DFT results

| Compound | Method | Shortest distance across [Å] | Interface dipole [eV] |
|---|---|---|---|
| tungsten mononitride (101̄0) (P6̄m2)/gallium antimonide (100) (F4̄3m) interface | r2SCAN+rVV10 | 2.07 | 0.420 |
| Cmcm TiSi2(021) on F-43m SiGe(110) | r2SCAN+rVV10 | 2.30 | 0.246 |
| iron palladium (100) (P4/mmm)/copper aluminum disulfide (110) (I4̄2d) interface | r2SCAN+rVV10 | 2.25 | -0.935 |
| iron(110) (Im3̄m)/Fe₃Al₂Si₃(001) (P1̄) interface | r2SCAN+rVV10 | 2.34 | 0.548 |
| FeAl₆(001) (Cmcm)/zinc sulfide (110) (F4̄3m) interface | r2SCAN+rVV10 | 2.30 | -0.0716 |
| zirconium monosilicide (010) (Cmcm)/strontium sulfide (100) (Fm3̄m) interface | r2SCAN+rVV10 | 2.74 | 1.27 |
| I41md TaP(101) on Cm B4C(010) | r2SCAN+rVV10 | 1.82 | 0.417 |
| P6/mmm YCu5(10-10) on Fd-3m Ge(111), fit 2 | r2SCAN+rVV10 | 2.36 | -1.17 |
| zirconium tritelluride (101) (P2₁/m)/hafnium oxide (111) (P2₁/c) interface, coincidence cell 2 | r2SCAN+rVV10 | 2.21 | 0.260 |
| aluminum(100) (Fm3̄m)/aluminum nitride (101̄0) (P6₃mc) interface, coincidence cell 2 | r2SCAN+rVV10 | 1.89 | 0.569 |
| beryllium(101̄0) (P6₃/mmc)/magnesium orthosilicate (100) (Pnma) interface | r2SCAN+rVV10 | 1.65 | 1.95 |
| NbRu(111) (P4/mmm)/AlGaN₂(100) (Pmc2₁) [wurtzite (11-20)] interface | r2SCAN+rVV10 | 2.04 | 0.115 |
| Fm-3m Ag(111) on P-3m1 MgI2(0001), fit 2 | r2SCAN+rVV10 | 3.25 | 0.964 |
| Pnma NiSi(001) on R-3c Ga2O3(01-12) | r2SCAN+rVV10 | 1.69 | 0.106 |
| Pbcn Mo2C(101) on P42/nmc ZrO2(101) | r2SCAN+rVV10 | 2.09 | -0.237 |
| platinum(111) (Fm3̄m)/calcium stannate (0001) (R3̄) interface | r2SCAN+rVV10 | 2.76 | 2.58 |
| zinc oxide (101̄0) (P6₃mc)/6H silicon carbide (101̄0) interface, coincidence cell 3 | r2SCAN+rVV10 | 1.68 | -0.731 |
| niobium nitride (101̄0) (P6̄m2)/lithium hydride (100) (Fm3̄m) interface, coincidence cell 2 | r2SCAN+rVV10 | 2.72 | 0.751 |
| Pd₃B(010) (Pnma)/AgYTe₂(100) (P4̄2₁m) interface | r2SCAN+rVV10 | 2.67 | -0.784 |
| Fm-3m Ni(100) on Fm-3m BaTe(100) | r2SCAN+rVV10 | 2.70 | 2.26 |
| gold(100) (Fm3̄m)/4H silicon carbide (101̄0) interface | r2SCAN+rVV10 | 2.13 | 0.0136 |
| Fm-3m LiBr(100) on Cmc21 SrBi2Ta2O9(100) | r2SCAN+rVV10 | 1.93 | -0.691 |
| tungsten(100) (Im3̄m)/aluminum antimonide (100) (F4̄3m) interface, coincidence cell 2 | r2SCAN+rVV10 | 2.61 | 0.400 |
| Fm-3m La(100) on Fm-3m LiCl(100) | r2SCAN+rVV10 | 3.06 | 0.568 |